Computed values

DFT (r2SCAN) run on Ba3CaRu2O9 in P-3m1, Ca and Ru on each other's sites, charge: 0 finished: energy cost of swapping two nearby atoms = 3.43 eV
r²SCAN+rVV10 with HSE06 band edges run on wurtzite cadmium sulphide, point defect Co_Cd finished: (+/0) donor level above the valence band = 0.22 eV, (+/0) donor level below the conduction band = 2.01 eV
r²SCAN with HSE06 band edges run on CuHg₂BS₄ in I4̄, point defect Be_B (remark: further charges may be stable) finished: (+/−) transition level above the valence band = 0.06 eV, (+/−) transition level below the conduction band = 1.20 eV
DFT (r2SCAN) run on (101) BaCu₂Sb₂ surface in I4/mmm, Sb-terminated, with Cu, Ba and Sb beneath finished: mean of the two principal surface stresses (tension positive) = 1.4 N/m
r²SCAN with HSE06 band edges run on CaMgSi2O6 in C2/c, Mg vacancy, in the growth that favours it most finished: formation energy with the Fermi level at midgap = 1.61 eV
DFT (r2SCAN) run on CaIr3Si7 in R-3c, (0001) surface, ending in half a plane of Ca over 3 Si finished: vacuum work function = 4.11 eV
r²SCAN+rVV10 with HSE06 band edges run on Ba₂MgAs₂ in Cmc2₁, point defect Baᵢ (remark: further charges may be stable) finished: luminescence band width at room temperature for capture of a hole by the defect with charge +1 = 0.26 eV
DFT (r2SCAN) run on Sc₈CN₃ in R3̄m finished: shortest Sc–N bond length = 2.23 angstrom, shortest Sc–C bond length = 2.25 angstrom
r²SCAN+rVV10 on a learned potential's paths run on Ba₅P₄ in Cmce, V_Ba migration, ion charge: 2, path: the easiest that leads in all three directions finished: energy barrier for 3D migration = 0.92 eV
DFT (r2SCAN) run on Cu3Au-type CrPt₃, dilute Cu solute (remark: it replaces Cr) finished: solution energy referenced to the solute chemical potential at saturation = 0.05 eV, ΔV on adding the solute = -1.9 Å³ per solute atom
hybrid DFT (HSE06) run on α-quartz germania, Al_Ge–V_O complex finished: (+/0) donor level above the valence band = 3.45 eV, (+/0) donor level below the conduction band = 2.02 eV, (0/−) acceptor level above the valence band = 3.58 eV, (0/−) acceptor level below the conduction band = 1.89 eV
DFT (r2SCAN) run on 4H-silicon carbide, Be_Si–Fᵢ complex (remark: the host may rearrange around Be_Si–F_i(+1); Be_Si–F_i can rearrange into a lower defect) finished: E_bind (positive means attraction) for Be_Si⁰ + Fᵢ⁺ → (Be_Si–Fᵢ)⁺ = 2.44 eV
hybrid DFT (HSE06) run on wurtzite aluminum nitride, Mg_Al–S_N complex finished: (+/0) donor level above the valence band = 0.28 eV, (+/0) donor level below the conduction band = 5.32 eV
r²SCAN+U+rVV10 run on (100) Mn(H₂PO₄)₂·2H₂O surface in P2₁/c, terminated by half a plane of O, with H beneath finished: O surface-atom displacement along the outward normal, referenced to the slab center = 0.14 angstrom
r²SCAN+rVV10 run on SeO2 in P212121, (011) surface, ending in O over Se, O and O finished: O surface-atom displacement along the outward normal, referenced to the slab center = 0.08 angstrom
r²SCAN+rVV10 run on (170) zirconium trisulfide surface in Cmcm, S-terminated, with S, S, Zr, S and Zr beneath finished: mean of the two principal surface stresses (tension positive) = 0.2 N/m
DFT (r2SCAN) run on tetragonal diplatinum silicide, dilute Fe solute (remark: it replaces Si) finished: solution energy referenced to the solute chemical potential at saturation = 0.45 eV, ΔV on adding the solute = 2.4 Å³ per solute atom, impurity moment μ_imp = 3.5 μ_B
r²SCAN+rVV10 run on Ni₂PTe₂ in P6₃/mmc finished: theoretical single-layer band gap = 0.00 eV
DFT (r2SCAN) run on Mn₀.₅Sc₀.₅CoSi in Pnma, random alloy finished: volume = 13.3 Å³/atom
r²SCAN+rVV10 run on silver(II) fluorosulfate in P1̄ finished: exfoliation energy (E_exf) = 11.3 meV Å⁻², exfoliation energy = 23 meV/atom, monolayer IP = 7.87 eV, electron affinity EEA of the free-standing monolayer = 7.03 eV
hybrid DFT (HSE06) run on PbSeS (S content 88.9%) in Fm3̄m, random alloy finished: theoretical energy band gap = 0.79 eV
DFT (r2SCAN) run on α-molybdenum disilicide, dilute Te solute (remark: it replaces Si; with a chemical potential of -0.55 eV for the replaced atom) finished: solution energy E_sol (elemental solute reference) = 2.74 eV
DFT (r2SCAN) run on (100) DyRhIn₅ surface in P4/mmm, terminated by half a plane of In, with DyRhIn₂ beneath finished: surface energy per unit area = 1.01 J/m²
DFT (r2SCAN) run on (201) ordered Sc₂Se₀.₅S₂.₅ surface in C2/m, terminated by half a plane of Se, with S beneath, from the bulk band edges finished: ionization potential (IP) = 6.33 eV